Computed values

With LC-ωPBE+SOC, we obtain for monoclinic Ga1 La1 S1 Se1 (Pm) a calculated smallest direct gap of 5.887 eV.

With HSE06, we obtain for triclinic Au1 Ba1 F5 (P-1) a calculated smallest direct gap of 3.593 eV.

With PBE0, we obtain for spinel cadmium indium oxide (+0.5% uniaxial strain along [001]) a calculated smallest direct gap of 3.316 eV, an energy relative to the unstrained cell of 0.102 meV/atom and a uniaxial stress, positive in tension of 0.483 GPa.

Calculations on orthorhombic Au1 Li1 S1 (Cmcm) with GW (G0W0@r2SCAN) yield a calculated smallest direct gap of 2.664 eV.

With PBEsol, we obtain for rhombohedral I6 In1 La1 Rb2 (R3) (at 1 GPa) a calculated smallest direct gap of 2.293 eV.

With HSE06, we obtain for trigonal Ge2 O6 Zr1 (P-31m) a calculated smallest direct gap of 5.507 eV.

With DD-r2SCANH, we obtain for monoclinic K1 Rb1 Sn1 Zn1 (P21/m) (+1.2% biaxial strain in the (001) plane) a calculated smallest direct gap of 1.187 eV.

Calculations on monoclinic Cl6 Mg1 Zn2 (C2/m) (on the lattice of MgCd2Cl6) with RS-DDH yield a calculated smallest direct gap of 6.791 eV.